DFT results

Crystal	Space group	System	Functional	Remark	Result	experiment
ZrHfSTeSe2	No. 6	-	DFT (LDA)	-	computed band gap 0.00 eV	-
AgS	No. 15	-	DFT (r2SCAN)	-	volume 19.9 Å³ per atom	-
Na2Sb2SeS3	No. 12	-	DFT (PBEsol)	-	formation energy -0.66 eV per atom	-
CdCu2SiSe2Te2	No. 42	-	TM	-	electron effective mass 0.09 electron masses	-
6H-SiC	P63mc	-	DFT (LDA)	-	electron effective mass 0.50 electron masses	electron mass 0.61 m_e (6H)
CuAg2S2	No. 14	at p = 16 GPa	hybrid DFT (HSE06)	-	density of states within about 0.2 eV of the Fermi level 0.188 states/eV per atom	-
RhRb3H6	No. 225	-	DFT (r2SCAN)	-	volume 16.4 Å³ per atom	-
Ni2Pt3Co2	No. 107	ε = +2.4% along [110], all other strain components zero	DFT (r2SCAN)	-	magnetic moment 0.95 μB per atom	-
GaB4As3PSb	No. 1	at p = 6 GPa	DFT (r2SCAN)	doubtful	electron effective mass 0.30 electron masses	-
Zn3Hg3SSe5	No. 156	-	hybrid DFT (HSE06)	-	computed smallest direct gap 0.533 eV	-
Sn4Ti6Zr	No. 166	-	hybrid DFT (HSE06)	-	computed band gap 0.00 eV	-
GaAg5Mn2	No. 55	-	DFT (PBEsol)	not the ground state	bulk modulus 110 GPa	-